Calculated properties

Crystal  Symmetry  Method  Remark  net magnetization [Bohr magnetons per atom]
Cu2NiO2  R-3m  HISS  doubtful: it relaxed to a cell whose proportions differ from the given one's by over 8%  0.4